Calculated properties

With DFT (r2SCAN), we obtain for an O atom (bonded to 3 Ga; 3.05 Å from the defect) at an O vacancy holding two H (charge +2; as one H on metal and a hydroxyl; the missing O was bonded to 3 Ga; nearest metals Ga at 1.8 Å, Ga at 1.9 Å, Ga at 2.3 Å, Ga at 3.0 Å and Ga at 3.7 Å) in am-Ga2O3 (remark: such values missed their lab check; a learned potential made the glass) a ¹⁷O NMR quadrupolar coupling parameter C_Q of 6.30 MHz and a quadrupolar asymmetry of 0.03.

With HSE06 on r²SCAN geometries, we obtain for an O atom (bonded to 4 Ga; 2.43 Å from the defect) at an O vacancy (charge +2; the missing O was bonded to 1 In and 2 Ga; nearest metals Ga at 2.2 Å, Ga at 2.4 Å, Ga at 2.8 Å, Ga at 2.8 Å and In at 2.9 Å) in a-In-Ga-O (cation ratio In:Ga = 1:5) (remark: such values missed their lab check; a learned potential made the glass) a ¹⁷O NMR quadrupolar coupling parameter C_Q of 3.57 MHz.

With LAK on r²SCAN geometries, we obtain for an O atom (bonded to 3 Ga; 3.04 Å from the defect) at an O vacancy (charge 0; the missing O was bonded to 1 In and 2 Ga; nearest metals Ga at 1.5 Å, In at 1.9 Å, Ga at 2.4 Å, In at 3.2 Å and Ga at 3.6 Å) in amorphous In-Ga oxide (In:Ga = 1:2) (remark: such values missed their lab check; a learned potential made the glass) a ¹⁷O NMR quadrupolar coupling parameter C_Q of 5.12 MHz.

With DFT (r2SCAN), we obtain for an O atom (bonded to 4 In; 3.47 Å from the defect) at an O vacancy holding one H (charge +1; as H on metal; the missing O was bonded to 2 In and 2 Zn; nearest metals Zn at 1.7 Å, Zn at 1.8 Å, In at 2.5 Å, In at 2.7 Å and Zn at 3.6 Å) in amorphous In-Ga-Zn oxide (In:Ga:Zn = 3:1:1) (remark: such values missed their lab check; a learned potential made the glass) a ¹⁷O NMR quadrupolar coupling parameter C_Q of 3.74 MHz and a quadrupolar asymmetry of 0.59.